First-principles data

Formula  Space group  System  Functional  Remark  Surface energy γ [J/m^2]
rhombohedral Ga2Al2BAs5  R3m, #160  (11-20) face, 5.8 Å thick layer  r²SCAN+rVV10  -  0.81
rhombohedral VMo2C2  R-3m, #166  (11-20) face, 7.4 Å thick layer  DFT-PBEsol  -  3.29
hexagonal La2GaAl2Ge  P-6m2, #187  (11-20) face, 8.6 Å thick layer  TM  doubtful: it includes the strain energy of another functional's geometry  1.41
cubic PtGeTe  P213, #198  (001) face, 12.5 Å thick layer  hybrid DFT (HSE06)  doubtful: it includes the strain energy of another functional's geometry  0.81
orthorhombic Ti3Ga  Pmmn, #59  (100) face, 4.6 Å thick layer  CHGNet 0.3.0 (machine-learned potential)  -  1.13
rhombohedral ordered LaIn0.25Ga0.75  R-3m, #166  (11-20) face, 13.3 Å thick layer  PET-MAD-S 1.6 (machine-learned potential)  doubtful: the cell's symmetry or starting geometry may have kept it from a lower structure  0.85
PtPdSi2  P21/m  (010) surface, 3.6 Å film  DFT-PBEsol  -  1.44
Zn2WMoN4  P-6m2  (11-20) surface, 5.8 Å film  TM  doubtful: it includes the strain energy of another functional's geometry  2.93